First-principles data

Task: estimate the HSE06 on r2SCAN geometries result for a Zn atom (bonded to 3 O; 3.58 Å from the defect) at interstitial H (charge -1; as a hydroxyl; nearest metals Ga at 2.5 Å, Ga at 2.7 Å, In at 2.7 Å, Ga at 3.3 Å and Zn at 3.3 Å) in amorphous InGaZnO4 of low density (5.24 g/cm³) (remark: such values missed their lab check; a learned potential made the glass; metals trap two of the electrons, and in HSE06 such forms are almost never as stable as charge +1; includes a lasting rearrangement of the glass).
Answer: quadrupole coupling C_Q of ⁶⁷Zn 54.8 MHz

Task: estimate the DFT (LDA) result for wurtzite GaN co-doped with Ca (12.5% of cation sites) and Ti (12.5% of cation sites) (unstressed single-domain crystal, disorder represented by a single Ga₃₆Ca₆Ti₆N₄₈ quasirandom cell) (remark: not checked against measurements).
Answer: piezoelectric constant e33 1.22 C/m², piezoelectric constant e31 -0.41 C/m², piezoelectric constant e15 -0.29 C/m² and piezoelectric constant e31,f of a clamped film -0.92 C/m²

Task: estimate the DFT-r2SCAN result for Si (No. 227) ([210] tensile deformation with full transverse and shear relaxation).
Answer: true tensile stress (at 15% tensile strain) 18.9 GPa, true tensile stress (at 17.5% tensile strain) 20.6 GPa, true tensile stress (at 20% tensile strain) 21.7 GPa, true tensile stress (at 22.5% tensile strain) 21.9 GPa and true tensile stress (at 25% tensile strain) 21.8 GPa

Task: estimate the DD-PBE0 on HSE06 geometries result for the Ti_Si-V_N associate in beta-Si₃N₄ (charge -3, spin 1, on the N site with 3 Si at a mean 1.74 Å, about Cs symmetry, nucleus: N with 3 Si at 1.71 to 1.83 Å, 3.76 Å from the atom with the most spin, mean of 2 alike) (remark: the ground state is unsure).
Answer: isotropic ¹⁴N hyperfine coupling a 5.42 MHz, axial ¹⁴N hyperfine coupling b (A∥ = a + 2b) 0.34 MHz, quadrupole coupling eQVzz/h of ¹⁴N -2.28 MHz and net spin on the atom (in its Voronoi cell) 0.019 electrons

Q: What does r2SCAN with semicore states give for a Zn atom (bonded to 4 O at 1.98 to 2.01 Å) in gallium zinc oxide (amorphous, 1 Ga per 2 Zn) (defect-free, melt-quenched sample 2) (remark: such values missed their lab check; a learned potential made the glass)?
A: The quadrupole coupling C_Q of ⁶⁷Zn is -16.0 MHz.

Task: estimate the ωB97X-D3(BJ) result for gaseous In(NH2)2 (name: diamidoindium).
Answer: Hirshfeld charge on the In atom 0.46 e, Hirshfeld charge on each amido ligand -0.23 e, Hirshfeld spin population on the In atom 0.69 and Hirshfeld spin population on each amido ligand 0.15

Task: estimate the r2SCAN with HSE06 band edges result for Na on Ga's site in zinc-blende GaAs (F-43m) (in the growth that favours it most, with chemical potentials relative to the elements of -0.92 eV for Na and -0.79 eV for Ga) (remark: not checked against measurements).
Answer: formation energy with Fermi level at valence band top (charge -1) 2.83 eV, formation energy with Fermi level at valence band top (charge -2) 3.60 eV and formation energy with Fermi level in mid gap 2.16 eV

Task: estimate the r2SCAN+rVV10 result for an isolated slab of 6 cation layers cut parallel to the (100) plane of β-Ga₂O₃ (space group C2/m) (Miller indices referred to a 12.2 × 3.0 × 5.8 Å cell, 2×1 surface cell, 4 H₂O adsorbed per 35 Å² cell on each surface) (remark: not checked against measurements).
Answer: mean bond length in cation layer 1 (counted from the surface, mean of both faces) 1.922 Å, mean bond length in cation layer 2 (counted from the surface, mean of both faces) 1.931 Å and mean bond length in cation layer 3 (counted from the surface, mean of both faces) 1.929 Å

Q: What does r2SCAN on r2SCAN+rVV10 geometries give for a self-supporting (112)-cut sheet of tetragonal anatase (I41/amd) TiO₂ made up of 6 layers of cations (1 NH₃ adsorbed on each surface per 29 Å² cell) (remark: not checked against measurements; sensitive to the arrangement of H)?
A: The magnitude of the difference between its faces' vacuum levels is 0.01 eV.

Q: What does harmonic transition-state theory on rev-vdW-DF2 give for the reaction Ru(C6H6)* + O* → Ru* + cyclo[CH(O)CHCHCHCHCH]* on Ru(0001) (remark: this method missed its lab check on barriers; the saddle is only one stage's, and another may be higher; the barrier may be too low, as DFT didn't follow the whole path; DFT didn't follow the whole path)?
A: The log10 of the forward rate constant in s⁻¹ (200 °C, per site at unit coverages) is -12.3, the log10 of the forward rate constant in s⁻¹ (300 °C, per site at unit coverages) is -8.2, the log10 of the forward rate constant in s⁻¹ (400 °C, per site at unit coverages) is -5.4 and the log10 of the backward rate constant in s⁻¹ (300 °C, per site at unit coverages) is 1.2.

Q: What does RPBE give for an O vacancy near the interface of amorphous ZrO2 on amorphous Al2O3 (0.1 Å into the amorphous Al2O3 from interface 1, total charge 0, reaction: the O vacancy + H2 → 2 H on its cations) (remark: one path at one site in one model; the start was held apart, and is no minimum; the H2 is bound to the site; a doubtful saddle; no saddle lies above both ends; not checked against measurements)?
A: The forward barrier is 0.00 eV.

Task: estimate the DD-PBE0 on r2SCAN+rVV10 geometries result for rutile TiO₂ with 1 Be_Ti and 2 H_i per 8-f.u. cell (space group P1, fully optimized lattice, most stable atomic arrangement found) (remark: not checked against measurements; the rutile cell is partly reconstructed).
Answer: calculated band gap 3.78 eV